Relaxed structures from a DFT study of a free-standing (100) film of 7 cation layers cut from antipolar orthorhombic (Pbca) HfO2; indexed on a 10.0 × 5.2 × 5.0 Å cell, bare

They can include metastable forms, forms that only their symmetry keeps from distorting, and reference structures, such as a clean host or a free molecule. Many lattices were held, and may come from another functional. Learned potentials proposed many of the starting structures, and made any amorphous part.

A film (14 Hf and 28 O atoms), relaxed in r2SCAN+rVV10:
42
Lattice="5.0416 0 0 0 5.2154 0 0 0 31.1" pbc="T T F"
O 2.58 0.623 6.98
O 0.069 3.375 7.206
Hf 1.345 1.893 7.879
Hf 3.828 4.633 8.088
O 2.536 3.212 8.749
O 4.933 0.98 8.977
O 2.39 0.743 9.538
O 4.746 3.78 9.881
Hf 3.481 2.245 10.45
Hf 1.003 5.055 10.793
O 2.294 3.542 11.487
O 4.991 1.496 11.69
O 2.419 1 12.038
O 0.047 4.175 12.479
Hf 1.289 2.604 13.127
Hf 3.9 0.385 13.295
O 3.155 2.265 14.089
O 0.581 0.995 14.231
O 0.63 3.51 14.947
O 3.075 4.771 14.906
Hf 1.253 0.023 15.912
Hf 3.8 3.003 15.868
O 5.005 1.47 16.829
O 2.496 1.583 16.793
O 2.518 4.073 17.264
O 5.023 4.198 17.281
Hf 3.729 0.421 18.201
Hf 1.215 2.641 18.184
O 1.838 0.867 19.12
O 4.362 2.196 19.133
O 1.863 3.492 19.938
O 4.382 4.791 19.949
Hf 3.746 3.063 20.887
Hf 1.225 5.212 20.885
O 2.463 1.516 21.708
O 4.985 1.546 21.713
O 0.008 4.031 22.322
O 2.527 4.246 22.321
Hf 3.837 0.565 23.135
Hf 1.315 2.495 23.136
O 0.455 1.015 24.12
O 2.976 2.046 24.117

A film (14 Hf and 28 O atoms), relaxed in r2SCAN+rVV10:
42
Lattice="5.0416 0 0 0 5.2154 0 0 0 31.1" pbc="T T F"
O 2.892 1.072 7.013
O 0.214 3.655 7.281
Hf 1.694 2.351 7.947
Hf 4.065 5.02 8.131
O 0.417 1.114 8.81
O 2.536 3.898 9.044
O 2.834 1.336 9.553
O 4.916 4.089 9.935
Hf 1.409 0.132 10.498
Hf 3.705 2.763 10.843
O 0.011 1.318 11.589
O 2.241 3.865 11.797
O 2.472 1.208 11.968
O 4.697 3.688 12.505
Hf 3.755 0.154 13.187
Hf 1.179 2.438 13.169
O 0.478 0.704 14.098
O 3.016 1.97 14.179
O 2.975 4.551 14.839
O 0.547 3.278 14.967
Hf 3.685 2.806 15.861
Hf 1.159 5.05 15.867
O 4.903 1.27 16.776
O 2.389 1.38 16.794
O 2.414 3.886 17.227
O 4.931 4.017 17.262
Hf 3.63 0.224 18.173
Hf 1.11 2.446 18.157
O 1.732 0.671 19.101
O 4.261 2.002 19.093
O 1.763 3.294 19.905
O 4.277 4.594 19.925
Hf 3.644 2.865 20.857
Hf 1.123 5.014 20.857
O 2.362 1.318 21.68
O 4.883 1.349 21.68
O 4.948 3.831 22.293
O 2.427 4.046 22.29
Hf 3.736 0.366 23.103
Hf 1.214 2.296 23.106
O 0.354 0.814 24.087
O 2.876 1.847 24.087
